| crystal | case | functional | remark | result |
|---|---|---|---|---|
| bare buckled-dimer Si(100)-p(2×2) surface | band of the C-C stretch of CH3 bonded to C (one mode per cell) at the reacting site after the step Hf(NEtMe)4 → Hf(NEtMe)3* + NEtMe*, A_cell = 1.2 nm² | PBEsol | not checked against measurements; the product may have lower forms; rough, from few k-points | infrared band strength per cell, summed over the two in-plane axes 4.4 km/mol |
| OH-terminated amorphous SiO₂ (4.1 OH nm⁻²) | band of the antisymmetric Si-O stretch of O bonded to two Si (the higher in wavenumber of 2 such; one mode per cell) at the reacting site after the step O-H* + O-SiCl3* → (O)2SiCl2* + HCl (earlier: SiCl4 binds at O-H and loses Cl as HCl), A_cell = 1.5 nm² | r²SCAN+rVV10 | not checked against measurements; one small patch, and a learned potential made the glass; the product may have lower forms | infrared intensity I⊥ (per cell, field perpendicular to the surface plane) 290 km/mol |